| formula | symmetry | method | result |
|---|---|---|---|
| Al3P2Sb | P3m1, trigonal | LDA | isotropic shear modulus μ (Hill approximation) 39.25 GPa; E_VRH 100.1 GPa; second-order elastic constant C11 133.5 GPa; second-order elastic constant C12 46.87 GPa; second-order elastic constant C13 40.19 GPa; second-order elastic constant C33 147.9 GPa |
| Ba2AlNbO6 | P4/mmm | PBEsol | isotropic shear modulus μ (Hill approximation) 110.4 GPa; E_VRH 271.9 GPa; second-order elastic constant C11 323.9 GPa; second-order elastic constant C12 105.5 GPa; second-order elastic constant C13 106.3 GPa |
| hafnium zirconium nitride Hf3Zr4N7 | Immm, orthorhombic | PET-MAD-S 1.6 (machine-learned potential) | isotropic shear modulus μ (Hill approximation) 131.1 GPa; E_VRH 326.6 GPa; Poisson's ratio (Voigt–Reuss–Hill average) 0.246; polycrystalline longitudinal elastic wave velocity vl 6.264 km s⁻¹; transverse wave speed cT in a polycrystalline solid 3.636 km s⁻¹; θD from the mean sound velocity 525.5 K |
| CoPt3Ge2Si2 | Pm, monoclinic | PET-OMat-S (machine-learned potential) | isotropic shear modulus μ (Hill approximation) 62.22 GPa; E_VRH 164.5 GPa |